Simulation summary

When the 180° domain wall on (11-20) in R3c LiNbO3 (the Y wall, at -2% biaxial strain across the polar axis) is calculated with LDA on r2SCAN+rVV10 geometries (remark: not checked against measurements), the wall energy is 136.9 mJ/m² and the barrier for the whole wall to move one step is 50.5 mJ/m².
We ran r2SCAN+rVV10 on an (010)-oriented 180° domain boundary in polar orthorhombic Hf0.806Ti0.194O2, space group Pca2_1 (tetragonal distortion pattern preserved across the wall, polar layers aligned, single random configuration of 216 sites) (remark: not checked against measurements) and found that its wall energy is 243 mJ/m² and its mean barrier for the wall to move one step, held flat (with oxygen staying in its cation tetrahedron) is 55 mJ/m².
When an (010)-oriented 180° domain boundary in polar orthorhombic Hf0.944Y0.028Nb0.028O2, space group Pca2_1 (tetragonal distortion pattern preserved across the wall, polar layers aligned, single random configuration of 216 sites) is calculated with r2SCAN on r2SCAN+rVV10 geometries (remark: not checked against measurements), the wall energy is 413 mJ/m².
We ran GGA-PBEsol on the 180° domain wall on (11-20) in R3c LiTaO3 (the Y wall, at +3% biaxial strain across the polar axis) (remark: not checked against measurements) and found that its wall energy is 56.7 mJ/m², its barrier for the whole wall to move one step is 14.2 mJ/m² and its change in polarization across the wall is 107.3 μC/cm².